First-principles data

* the reaction Ru(C6H6)(tmm)* → Ru(tmm)* + C6H6* on Ru(0001) precovered with 7.5 NH per nm², 1.59 nm² cell, tmm: trimethylenemethane: harmonic transition-state theory on r2SCAN+rVV10//rev-vdW-DF2 (remark: the same calculation in rev-vdW-DF2 missed its lab check on clean surfaces' barriers; the layer has a lower arrangement that the search missed; the path may rise further; any barrier to entering the layer is left out; only an estimate, as no saddle converged; may be too fast, as any rise to the separated fragments isn't counted) log10 of the reaction probability per collision from the gas (300 °C, if the layer doesn't block it) -1.8